Computed values

compound; symmetry; system; method; remark; result
gaseous trifluoroacetic acid (CF3COOH); -; C atom (bonded to 3 F and C), isolated molecule; PBEsol ΔSCF on r2SCAN+rVV10 geometries; -; "C 1s photoelectron peak position on a vacuum-referenced binding-energy scale calibrated with one experimental line 298.92 eV; EB(C 1s) − EB(C 1s of C bonded to 4 H in gas-phase CH4) 8.08 eV"
SiH2CH3(ads) → SiHCH3(ads) + H(ads) on Si-terminated NiSi2(111); -; -; rev-vdW-DF2; this method missed its lab check; forward barrier Ea,fwd, referenced to the adsorbed reactant 0.76 eV
bixbyite In2O3; Ia-3; Fe on In's site, charge +2, spin 3/2, on the In site with 6 O at a mean 2.18 Å, about S6 symmetry, nucleus: In with 6 O at 2.13 to 2.23 Å, 6.35 Å from the atom with the most spin, mean of 6 alike; r2SCAN on HSE06 geometries; -; "e²Qq/h of ¹¹⁵In -100 MHz; atomic spin population (Voronoi partitioning) 0.000 electrons"
an antiparallel bilayer of HfS2 sliding from AbC AcB to AbC BaC stacking; -; sites lettered from the bottom, anions in capitals; r2SCAN+rVV10; this method missed its lab check; FK-model width of a shear domain boundary 4.97 nm
Σ5 (210)[001] symmetric tilt grain boundary of Cu3Au-type Al3Sc with substitutional Co on Sc sites; -; solute concentration per unit boundary area: 2.68 nm⁻²; PBEsol + Landauer transport; "the same calculation in r2SCAN missed its lab check on pure metals' clean boundaries; may not be converged"; "solute-induced increase in specific grain boundary resistance 0.92 fΩ m²; RA product 2.40 fΩ m²; electron reflection coefficient R (mean) 58.1 %; Landauer conductance per unit area 0.2422 ×10¹⁵ S/m²"
the product complex of the gas-phase ligand exchange HfF4 + AlCl3 → HfClF3 + AlCl2F; -; singlet; r2SCAN-D4//ωB97X-D3(BJ); not checked against measurements; ΔH(298 K) relative to separated reactants -155.1 kJ mol⁻¹
amorphous indium gallium zinc oxide with an atomic ratio of In:Ga:Zn = 3:1:1; -; "In atom (bonded to 6 O; 3.38 Å from the defect) at interstitial H (charge -1; as a hydroxyl; nearest metals In at 2.4 Å, In at 2.5 Å, In at 2.9 Å, Ga at 2.9 Å and Ga at 3.3 Å)"; r2SCAN meta-GGA; "not checked against measurements; a learned potential made the glass; metals trap two of the electrons, and in HSE06 such forms are almost never as stable as charge +1; without the cell's charged background, about 0.2 eV higher per unit of positive charge; with the core hole its sign may differ"; "initial-state contribution to the In 1s binding energy shift from the average over In atoms in the defect-free film -0.06 eV; defect-induced initial-state shift in the In 1s binding energy of the same atom 0.02 eV"
clean Rh(111) surface; -; "surface Rh atom (bonded to 9 Rh, and to O of the adsorbate; 0.1 Å above the adsorbate-free surface's top heavy atom) beside intact adsorbed acetic acid, surface coverage 1.01 nm⁻²"; RPBE ΔSCF on r2SCAN+rVV10 geometries; -; "EB(Rh 3d5/2) (EF = 0, calibrated to one experimental line) 307.06 eV; Rh 3d5/2 binding energy shift relative to the substrate peak -0.16 eV"
dissociation of adsorbed CH3CH2CH2CH into adsorbed CH3CH2CH2C and H on the Al/Ni-terminated NiAl(110) surface; -; -; r2SCAN+rVV10//rev-vdW-DF2; the same calculation in rev-vdW-DF2 missed its lab check; forward barrier Ea,fwd, referenced to the adsorbed reactant 0.32 eV
monoclinic ZrO2; P21/c; Rh on Zr's site, net spin 3 μB at charge +2 and 2 μB at charge +1; HISS; "the same atoms are lower as another defect; the host itself traps this carrier about as well; this method missed its lab check"; "ε(1+/2+) − Ev 0.91 eV; Ec − ε(1+/2+) 5.22 eV"
decomposition of surface-bound CH3NHCH2CH2 to surface-bound CH3NHCH2CH and hydrogen adatom on Ni(111); -; -; harmonic transition-state theory on r2SCAN+rVV10//rev-vdW-DF2; the same calculation in rev-vdW-DF2 missed its lab check on barriers; "log10 of the forward rate constant in s⁻¹ at 200 °C 9.7; log10 of the forward rate constant in s⁻¹ at 300 °C 10.3; log10 of the forward rate constant in s⁻¹ at 400 °C 10.7; log10 of the reverse rate constant in s⁻¹ at 300 °C, per site at unit coverages 7.5"
PtCl2(CO) + N2O → PtOCl2(CO) + N2 (O transfer, gas phase); -; -; PW6B95-D3(BJ)//ωB97X-D3(BJ); "the same calculation in ωB97M-V missed its lab check on activation energies; a run didn't converge; strong spin-orbit coupling is left out"; enthalpy of the transition state at 298 K relative to the separated reactants for step 2 of 2 on the triplet pathway 183.8 kJ mol⁻¹
molybdenum phosphide (MoP); P-6m2; free-standing [2-1-10] NW (diameter 0.83 nm), 12 atoms per unit cell, composition Mo6P6; r2SCAN meta-GGA; magnetic here, unlike the bulk, perhaps spuriously; "average bond length change upon relaxation from the ideal cut -1.6 %; maximum internuclear distance across the wire 7.8 Å"
adsorbate layer of SiH3 on CoSi2(111) with Si termination; -; surface cell area 1.12 nm²; r2SCAN+rVV10//rev-vdW-DF2; not checked against measurements; "adsorbate formation energy averaged over the layer, 0.9 nm⁻², with chemical potentials set by SiH4(g) and H2(g) -1.02 eV; adsorbate formation energy averaged over the layer, 1.8 nm⁻², with chemical potentials set by SiH4(g) and H2(g) -1.04 eV; adsorbate formation energy averaged over the layer, 2.7 nm⁻², with chemical potentials set by SiH4(g) and H2(g) -1.03 eV; adsorbate formation energy averaged over the layer, 3.6 nm⁻², with chemical potentials set by SiH4(g) and H2(g) -1.01 eV; adsorbate formation energy averaged over the layer, 4.5 nm⁻², with chemical potentials set by SiH4(g) and H2(g) -0.99 eV; adsorbate formation energy averaged over the layer, 5.4 nm⁻², with chemical potentials set by SiH4(g) and H2(g) -0.94 eV"
bare rutile TiO2(110); -; etch step CF3I(g) → CF3 (on 1 O and 1 Ti) + I (on 1 Ti) (CF3I breaking its C-I bond), 1.15 nm² cell; rev-vdW-DF2//r2SCAN+rVV10; "not checked against measurements; sensitive to the slab's thickness"; "E_ads before reaction (negative = bound) -0.51 eV; reaction energy from the separated reactants to the product -1.69 eV"
the gas-phase dissociative electron attachment e⁻ + WO2(OMe) → WO2⁻ + OCH3; -; -; PBE0-D3(BJ)//ωB97X-D3(BJ); not checked against measurements; thermochemical threshold Eth(0 K) 2.71 eV
undercoordinated Si atom with three O neighbours near the interface in model 3 of SiO2 on Si(001); -; 3.6 Å into the amorphous SiO2 from interface 2, total charge 0, reaction: Si-H + H′2 → Si-H′ + HH′; HISS; "one path at one site in one model; the same calculation in HSE06 missed its lab check"; "forward reaction barrier 2.52 eV; energy of the transition state relative to the final state 2.85 eV; energy of the final state relative to the initial state -0.33 eV"
Ru(0001) fully covered with fcc-site H; -; "surface Ru atom (bonded to 4 H and 9 Ru; 0.1 Å above the adsorbate-free surface's top heavy atom) beside intact adsorbed NH, surface coverage 0.99 nm⁻²"; r2SCAN ΔSCF on r2SCAN+rVV10 geometries; "at best metastable, as a reacted form is lower; a bond of the surface opens"; "EB(Ru 3d5/2) (EF = 0, calibrated to one experimental line) 279.93 eV; Ru 3d5/2 binding energy shift relative to the substrate peak -0.07 eV; initial-state contribution to the Ru 3d5/2 core-level shift relative to the substrate peak -0.18 eV; final-state component of the Ru 3d5/2 CLS (referenced to the substrate line) 0.11 eV"
Na on Ti's site in amorphous TiSi; -; mean over sites; RPBE on r2SCAN geometries; "not checked against measurements; a learned potential made the glass; sites were chosen for an easy hop of the host's atom"; defect-pair binding energy with a neighbouring V_Ti (positive: attractive, negative: repulsive) 0.31 eV
bare C54-TiSi2(001); -; F atom (bonded to H, and to Ti of the surface) of intact adsorbed HF, coverage 0.64 per nm²; RPBE ΔSCF on r2SCAN+rVV10 geometries; "not checked against measurements; the thin slab distorts; the surface is metastable, as it has a lower form"; BE(F 1s) + Φ(adsorbate-free surface) − BE(F 1s, F bonded to H in HF gas) -4.02 eV
β-Si3N4; P63/m; B on Si's site, charge -1, no free-carrier scattering, 1e20 defects/cm³; HSE06 (partly with r2SCAN force constants) + T-matrix and Boltzmann transport; "the same calculation in r2SCAN missed its lab check on dopants that give free carriers; the defect's scattering is probably a little low; this method makes the pure crystal's conductivity far too high"; "in-plane (⊥ c) lattice thermal conductivity at 300 K 122 W/(m·K); lattice thermal conductivity along the c axis at 300 K 263 W/(m·K)"
polar orthorhombic ZrO2 (space group 29) with cation-site Sm at 12.5% and compensating O vacancies on 3.12% of the O sublattice; -; no applied stress, random alloy modelled by one Zr28Sm4O62 SQS, single-domain, axis convention: 1 the longest axis, 3 parallel to P on the fluorite-referenced branch; DFT (PBEsol); "not checked against measurements; a more distorted form of the stress-free polar phase is lower"; "piezoelectric coefficient d33 -2.5 pm/V; piezoelectric coefficient d31 2.3 pm/V; piezoelectric coefficient d32 -2.7 pm/V; piezoelectric coefficient d15 0.7 pm/V; piezoelectric coefficient d24 14.1 pm/V; effective thin-film piezoelectric constant d33,f, clamped in plane, along c -2.72 pm/V"
Si(100)-(2×1), with one F on each dimer atom; -; "etch step (*Si)2SiF2 + H2O(g) → (*Si)SiF2(OH) + *SiH (H2O breaking the Si-Si back bond; once the site has reacted with 1 F2), 1.18 nm² cell"; HSE06-D3(BJ)//r2SCAN+rVV10 with a CCSD(T) cluster correction; r2SCAN+rVV10 missed its lab check on barriers; "energy barrier from the adsorbed reactants to the transition state 1.18 eV; transition state energy ETS referenced to the free reactants 0.71 eV; backward activation energy Ea,b 1.75 eV"
otherwise H-covered Ge(001)-2×1; -; "reaction SiH2Cl* + H* → SiH2* + HCl(g) (elimination from an adsorbed fragment; the group's Cl leaves with the other site's H) at neighbouring atoms of two dimers in one row (Ge-SiH2Cl and Ge-H), 2.56 nm² cell"; rev-vdW-DF2//r2SCAN+rVV10; "not checked against measurements; the path's product lies well above the lowest"; "energy barrier of the reverse surface reaction, from adsorbed products 0.03 eV; overall activation energy, largest rise from any state to a later one, with desorption included 2.57 eV"